{"formula": "rhombohedral Bi2AsP", "sg": "R3m, no. 160", "xc": "r²SCAN+rVV10", "electrons per atom (filled shells, As 4p)": 3.5, "band centre from the Fermi level (filled shells, As 4p) [eV]": -3.15, "electrons per atom (filled shells, P 3p)": 3.6, "band centre from the Fermi level (filled shells, P 3p) [eV]": -2.91}
{"formula": "hexagonal GaMo2TiC2", "sg": "P63/mmc, no. 194", "xc": "r2SCAN meta-GGA", "electrons per atom (filled shells, Ga 4p)": 2.1, "band centre from the Fermi level (filled shells, Ga 4p) [eV]": -3.84, "electrons per atom (filled shells, C 2p)": 3.2, "band centre from the Fermi level (filled shells, C 2p) [eV]": -4.59}
{"formula": "tetragonal Au4Sr2GeSb3", "sg": "P-4m2, no. 115", "xc": "r²SCAN+rVV10", "electrons per atom (filled shells, Sb 5s)": 1.8, "band centre from the Fermi level (filled shells, Sb 5s) [eV]": -9.91, "electrons per atom (filled shells, Sb 5p)": 4.0, "band centre from the Fermi level (filled shells, Sb 5p) [eV]": -3.60}
{"formula": "Sc2Ti4Al3N3", "sg": "C2/c", "xc": "r2SCAN meta-GGA", "electrons per atom (filled shells, Sc 3d)": 1.7, "band centre from the Fermi level (filled shells, Sc 3d) [eV]": -2.57, "electrons per atom (filled shells, Ti 3d)": 2.7, "band centre from the Fermi level (filled shells, Ti 3d) [eV]": -2.58, "electrons per atom (filled shells, Al 3p)": 2.5, "band centre from the Fermi level (filled shells, Al 3p) [eV]": -3.09}
{"formula": "cubic V4SiSe4S4", "sg": "F-43m, no. 216", "xc": "r2SCAN meta-GGA", "electrons per atom (filled shells, V 3d)": 3.8, "band centre from the valence band top (filled shells, V 3d) [eV]": -1.91, "electrons per atom (filled shells, Si 3p)": 2.2, "electrons per atom (filled shells, Se 4p)": 4.6, "band centre from the valence band top (filled shells, Se 4p) [eV]": -3.36, "electrons per atom (filled shells, S 3p)": 4.5}
{"formula": "trigonal S", "sg": "P3121, no. 152", "xc": "r²SCAN+rVV10", "electrons per atom (filled shells, S 3p)": 4.1, "band centre from the valence band top (filled shells, S 3p) [eV]": -3.65}
{"formula": "hexagonal Bi3Ga3Zr10", "sg": "P-62m, no. 189", "xc": "r2SCAN meta-GGA", "electrons per atom (filled shells, Zr 4d)": 3.1, "band centre from the Fermi level (filled shells, Zr 4d) [eV]": -1.71, "electrons per atom (filled shells, Ga 4s)": 1.2, "band centre from the Fermi level (filled shells, Ga 4s) [eV]": -6.50, "electrons per atom (filled shells, Ga 4p)": 2.5, "band centre from the Fermi level (filled shells, Ga 4p) [eV]": -2.04}
{"formula": "La4Sb2N2Se", "sg": "C2/m", "xc": "r²SCAN+rVV10", "electrons per atom (filled shells, La 5d)": 1.7, "band centre from the Fermi level (filled shells, La 5d) [eV]": -2.85, "electrons per atom (filled shells, La 4f)": 0.2, "band centre from the Fermi level (filled shells, La 4f) [eV]": -2.10, "electrons per atom (filled shells, Sb 5s)": 1.6, "band centre from the Fermi level (filled shells, Sb 5s) [eV]": -9.06}
{"formula": "monoclinic KH2F8As", "sg": "C2/m, no. 12", "xc": "r2SCAN meta-GGA", "electrons per atom (filled shells, H 1s)": 0.3, "band centre from the valence band top (filled shells, H 1s) [eV]": -4.84, "electrons per atom (filled shells, F 2p)": 5.6, "band centre from the valence band top (filled shells, F 2p) [eV]": -1.67}
{"formula": "Ba2RhPt3Ge4", "sg": "P-4m2", "xc": "r2SCAN meta-GGA", "electrons per atom (filled shells, Ba 5p)": 6.0, "band centre from the Fermi level (filled shells, Ba 5p) [eV]": -13.16, "electrons per atom (filled shells, Rh 4d)": 8.5, "band centre from the Fermi level (filled shells, Rh 4d) [eV]": -2.47, "electrons per atom (filled shells, Pt 5d)": 9.0, "band centre from the Fermi level (filled shells, Pt 5d) [eV]": -3.59}
{"formula": "orthorhombic InCaCs2Sb2", "sg": "Ibam, no. 72", "xc": "r²SCAN+rVV10", "electrons per atom (filled shells, Cs 5p)": 6.0, "band centre from the Fermi level (filled shells, Cs 5p) [eV]": -10.55, "electrons per atom (filled shells, In 5s)": 1.5, "band centre from the Fermi level (filled shells, In 5s) [eV]": -4.99, "electrons per atom (filled shells, In 5p)": 1.8, "electrons per atom (filled shells, Sb 5s)": 1.7}
{"formula": "monoclinic C15H15BF4N2", "sg": "P21, no. 4", "xc": "r²SCAN+rVV10", "electrons per atom (filled shells, N 2p)": 3.2, "band centre from the valence band top (filled shells, N 2p) [eV]": -5.23, "electrons per atom (filled shells, F 2p)": 5.6, "band centre from the valence band top (filled shells, F 2p) [eV]": -4.12}
{"formula": "orthorhombic RuCoMn4", "sg": "Cmmm, no. 65", "xc": "r2SCAN meta-GGA", "electrons per atom (filled shells, Mn 3d)": 5.6, "band centre from the Fermi level (filled shells, Mn 3d) [eV]": -3.10, "electrons per atom (filled shells, Co 3d)": 7.8, "band centre from the Fermi level (filled shells, Co 3d) [eV]": -2.28, "electrons per atom (filled shells, Ru 4d)": 7.6, "band centre from the Fermi level (filled shells, Ru 4d) [eV]": -2.61}
{"formula": "monoclinic AuSb2Se", "sg": "C2/m, no. 12", "xc": "r2SCAN meta-GGA", "electrons per atom (filled shells, Se 4p)": 4.3, "band centre from the Fermi level (filled shells, Se 4p) [eV]": -3.47}
{"formula": "hexagonal Mn3LaGe2", "sg": "P63/mmc, no. 194", "xc": "r2SCAN meta-GGA", "electrons per atom (filled shells, La 5d)": 2.2, "band centre from the Fermi level (filled shells, La 5d) [eV]": -2.30, "electrons per atom (filled shells, La 4f)": 0.2, "band centre from the Fermi level (filled shells, La 4f) [eV]": -1.52, "electrons per atom (filled shells, Mn 3d)": 5.6, "band centre from the Fermi level (filled shells, Mn 3d) [eV]": -3.34}
{"formula": "monoclinic AlLaO3", "sg": "P21/c, no. 14", "xc": "r2SCAN meta-GGA", "electrons per atom (filled shells, O 2p)": 5.0, "band centre from the valence band top (filled shells, O 2p) [eV]": -1.52}